* bare Ir(111), N atom (bonded to 2 C and Hf, and to Ir of the surface; one of 2 alike) of intact adsorbed HfCp(NMe2)3, coverage 0.98 per nm²: r2SCAN ΔSCF on r2SCAN+rVV10 geometries (remark: its lab check passed, but had no case like this; partly dissociated, with a bond stretched by over 18%) core-level N 1s binding energy (from the Fermi level, calibrated to one measured line) 398.19 eV
* regular Si atom (as a self-trapping site) near the interface of SiO2 on Si(001) (model 2), d = 4.9 Å from interface 2 into a-SiO2, local coordination 4 × O: DFT (r2SCAN) (remark: one site in one model; shallow levels aren't counted) stable charge across the gap of Si 0.00 e
* (101) surface of α-cristobalite SiO2 with 4.9 Q³ silanols/nm², band of the skeletal bend at N bonded to two C and Si (mixed with the skeletal bend at Si bonded to two C, N and O; rock of CH3 bonded to C; one mode per cell) at the reacting site after the step O-H* + SiMe3(NEt2) → O-SiMe2(NEt2)* + CH4, lateral cell size 1.6 nm²: DFT-PBEsol (remark: not checked against measurements; the product may have lower forms) infrared intensity (per cell, field normal to the surface) 46 km/mol
* SiHCl2 adsorbed on Si-terminated IrSi(011) (axes b < a < c) precovered with 19.1 Ir per nm², 1.57 nm² cell: rev-vdW-DF2 (remark: this method missed its lab check on clean surfaces; an adsorbed state may be short-lived) formation energy (against HCl(g), SiH4(g) and H2(g)) -3.60 eV